First-principles data

Q: What does r²SCAN give for BaCuAg (P$\bar{6}$m2)?
A: The K$_{0}$ is 40 GPa.